DFT results

formula & symmetry & case & method & remark & result & measured \\
\hline
hexagonal YSi$_{2}$ & - & (10$\bar{1}$1) facet, 7.8 Å film & HISS & doubtful & E$_{vac}$ − E$_{F}$ 4.1 eV & YSi2 (phase not stated): work function 3 eV \\
VIr2 & I41/amd & - & PET-OMat-S (machine-learned potential) & - & bulk elastic modulus 291 GPa & - \\
Co$_{2}$MnMo & P4/mmm & neutral Mn-site vacancy (VMn), 32-atom cell, from the pure elements & r2SCAN & doubtful & formation energy 4.3 eV & - \\
AlNi$_{5}$ & P$\bar{6}$2m & - & r2SCAN & - & calculated band-gap energy 0.0 eV & - \\
Ni$_{2}$FeMn$_{3}$ & P4/mmm & (110) facet, 6.0 Å film & PBEsol & doubtful & near-Fermi-level density of states (DOS, window half-width ≈ 0.2 eV) 0.846 states/eV per atom; spin polarisation in the vicinity of the Fermi level 9.46 %; largest atomic spin magnetic moment 3.632 μ_B & - \\
ScSbSe$_{2}$Te & - & neutral antisite Te on the Sb sublattice (TeSb) (site 3 of 3) in a sheet, 30-atom cell, from the pure elements & PBEsol & - & formation energy 1.2 eV & - \\
AlAgTe$_{2}$ & I$\bar{4}$2d & Cr replacing Ag (CrAg), 1 in 8 & r2SCAN+rVV10 & - & total magnetic moment per cell 5 μ_B; largest atomic spin magnetic moment 4.209 μ_B & - \\
CaPdBN & P4/nmm & (100) surface, 5.6 Å film & LDA & - & calculated band-gap energy 0.0 eV & - \\
La3Ni4Ga2 & C2/m & (010) surface, 8.4 Å film & vdW-DF2 & doubtful: it includes the strain energy of another functional's geometry & surface energy per unit area 0.8 J m-2 & - \\
GaPt$_{4}$Sc$_{5}$ & P4/mmm & - & PET-MAD-S 1.6 (machine-learned potential) & - & bulk elastic modulus 111 GPa & - \\
Rh$_{3}$Ti$_{5}$ & P6$_{3}$/mcm & neutral Ti-site vacancy (VTi) (8-fold site), 32-atom cell & PBEsol & - & near-Fermi-level density of states (DOS, window half-width ≈ 0.4 eV) 1.164 states/eV per atom & - \\
CoFe$_{14}$Si & Cmmm & neutral Fe-site vacancy (VFe) (site 3 of 6), 32-atom cell & PBEsol & - & near-Fermi-level density of states (DOS, window half-width ≈ 0.4 eV) 1.029 states/eV per atom; spin polarisation in the vicinity of the Fermi level 5.12 %; total magnetic moment per cell 60.51 μ_B; largest atomic spin magnetic moment 2.452 μ_B & - \\
Ti$_{5}$HfN$_{4}$O$_{6}$ & Cm & S replacing N (SN) (site 1 of 4), 1 in 12 & r2SCAN+D3(BJ)-ATM & - & substitution energy E$_{sub}$ 1.1 eV & - \\
Ag$_{3}$PTe$_{4}$ & Pmn2$_{1}$ & - & PET-OMat-S (machine-learned potential) & - & elastic Debye temperature θ$_{D}$ 145.5 K & - \\
Ga$_{2}$Ir$_{2}$Ta$_{2}$Zr & R$\bar{3}$m & (10$\bar{1}$1) facet, 3.7 Å film & r2SCAN & - & E$_{vac}$ − E$_{F}$ 4.6 eV & - \\
Au$_{5}$Hf & C2/m & - & BEEF-vdW & - & near-Fermi-level density of states (DOS, window half-width ≈ 0.2 eV) 0.435 states/eV per atom & - \\